CdZn3Mg2Se4Te2 (P1) by r2SCAN+D3(BJ) → mean electronic dielectric constant ε_∞ 5.989, isotropically averaged refractive index n(λ → ∞) 2.447
Ba3Na3P2Sb (P-62m) by r2SCAN (remark: doubtful) → mean electronic dielectric constant ε_∞ 7.677, isotropically averaged refractive index n(λ → ∞) 2.771
ordered Cs0.25Rb0.25Li0.5Cl (Amm2) by PBEsol → mean electronic dielectric constant ε_∞ 2.603, isotropically averaged refractive index n(λ → ∞) 1.613
Li2MgGeS4 (I-4) by GAM → mean electronic dielectric constant ε_∞ 4.048, isotropically averaged refractive index n(λ → ∞) 2.012, optical birefringence (extraordinary minus ordinary) 0.046